First-principles data

| Compound | Symmetry | Case | Functional | Remark | Theoretical largest eigenvalue gap in the neighborhood of the Fermi level [eV] |
|---|---|---|---|---|---|
| rhombohedral sodium cadmium tin chloride Na2CdSnCl6 | R3 | Se_Cl (site 1 of 2), 1 in 24 | ωB97X | doubtful | 5.587 |